F at the Σ11 (113)[1-10] symmetric tilt grain boundary of fcc Cu (minimum-energy interstitial configuration, one solute per 0.85 nm²) was studied in DFT-r2SCAN (remark: this method missed its lab check), where its segregation energy from a substitutional site in bulk Cu (negative if bound) equals -0.02 eV.